{"compound": "O vacancy with 2 N in place of 2 O beside it near the interface of orthorhombic HfO2(100) on amorphous SiO2", "system": "at a depth of 0.3 Å in orthorhombic HfO₂, measured from interface 1", "method": "DFT-HSE06", "remark": "one site in one model; shallow levels aren't counted; the defect moves or rebonds away from this site; includes a wider rearrangement of the stack; a more oxidized form may be more stable", "stable charge q for E_F at the VBM of orthorhombic HfO₂ [e]": 4, "lowest-energy charge state with the Fermi level at the conduction-band minimum of orthorhombic HfO₂ [e]": -2}
{"compound": "V_O near the orthorhombic HfO₂(100)/amorphous Al₂O₃ interface", "system": "4.2 Å from interface 1 in a-Al₂O₃, coordinated by 3 Al", "method": "HISS", "remark": "one site in one model; shallow levels aren't counted; a lower structure may be missing", "stable charge q for E_F at the VBM of orthorhombic HfO₂ [e]": 2, "lowest-energy charge state with the Fermi level at the conduction-band minimum of orthorhombic HfO₂ [e]": 0.00}